r2SCAN+D4 predicts that the point defect Cd_Bi in Bi2O2Se in I4/mmm (1 out of 10) (remark: doubtful) has a net spin magnetization integrated over the cell of 1 Bohr magnetons.

DFT (r2SCAN) predicts that the point defect Va_S[0] in a sheet of Hf3S2SeTe3 (36 atoms/cell) (remark: doubtful: the moment doesn't fit the electron count, so bands are partly filled on this k-mesh) has a net spin magnetization integrated over the cell of 0.502 Bohr magnetons and a maximum site-projected spin moment of 0.032 Bohr magnetons.

PBEsol+SOC predicts that the point defect Fe_Cu in chalcopyrite CuBSe2 (1 out of 8) has a net spin magnetization integrated over the cell of 2.999 Bohr magnetons, a maximum site-projected spin moment of 2.572 Bohr magnetons and a highest atom-resolved orbital moment m_L in absolute value of 0.097 Bohr magnetons.

BLYP predicts that Ni substituting for Pb in rock-salt PbSe in Fm-3m (1 in 16) has a net spin magnetization integrated over the cell of 1.963 Bohr magnetons and a maximum site-projected spin moment of 1.164 Bohr magnetons.

DFT (r2SCAN) gives the point defect F_O (2-fold site) in CaGa2As2O7 in R32 (1 out of 21) a net spin magnetization integrated over the cell of 1 Bohr magnetons and a maximum site-projected spin moment of 0.052 Bohr magnetons.

DFT (r2SCAN) predicts that the point defect Cd_In in pyrochlore-type In2Si2O7 (1 out of 8) has a net spin magnetization integrated over the cell of 1 Bohr magnetons and a maximum site-projected spin moment of 0.104 Bohr magnetons.

r2SCAN+rVV10 gives the point defect Ni_Mo in tetragonal SrMoO4 (1 out of 4) a net spin magnetization integrated over the cell of 4 Bohr magnetons and a maximum site-projected spin moment of 1.495 Bohr magnetons.

DFT (r2SCAN) predicts that a vanadium substitutional on titanium in Ag3TiF7 in R3m (1 out of 4) has a net spin magnetization integrated over the cell of 1 Bohr magnetons and a maximum site-projected spin moment of 0.941 Bohr magnetons.

M05 predicts that the point defect Ge_Ga (site 1 of 2) in Sc3GaO6 in R-3 (1 out of 4) (remark: doubtful) has a net spin magnetization integrated over the cell of 0.000 Bohr magnetons and a maximum site-projected spin moment of 0.000 Bohr magnetons.

r2SCAN+D4 gives the point defect F_O in RbAgO2 in Pmmm (1 out of 16) a net spin magnetization integrated over the cell of 1 Bohr magnetons and a maximum site-projected spin moment of 0.193 Bohr magnetons.

WC predicts that Co substituting for Si in Si2N2O in Cmc21 (1 in 16) has a net spin magnetization integrated over the cell of 5 Bohr magnetons and a maximum site-projected spin moment of 2.849 Bohr magnetons.

r2SCAN0 gives the point defect Br_Se (site 2 of 2) in Ca5MnSe6 in C2/m (1 out of 18) a net spin magnetization integrated over the cell of 14 Bohr magnetons and a maximum site-projected spin moment of 4.719 Bohr magnetons.